First-principles data

| Crystal | Space group | System | Method | Remark | Specific surface energy [J/m²] |
|---|---|---|---|---|---|
| tetragonal ordered Ta0.8Nb0.2Mo(110) | P4/mmm | 9.0 Å slab | r2SCAN+SOC | doubtful: it includes the strain energy of another functional's geometry | 2.84 |
| InGa2As2Sb | Imm2 | (100) surface, 8.4 Å film | PBEsol | - | 0.52 |
| CsCl-type CoSc(110) | - | 10.9 Å slab | PET-OMat-S+D3(BJ) (machine-learned potential) | - | 2.18 |
| monoclinic Sc2Te3 (scandium(III) telluride) | P21/m | (010)-oriented surface, 8.1 Å slab | LDA | doubtful: it includes the strain energy of another functional's geometry | 0.67 |